{"formula": "WLi2NaO3F3", "sg": "R3, #146", "xc": "r2SCAN", "formation energy per atom [eV/atom]": -2.8}
{"formula": "Ti5NbCo4 intermetallic", "sg": "P4/mmm, #123", "xc": "r2SCAN", "formation energy per atom [eV/atom]": -0.3}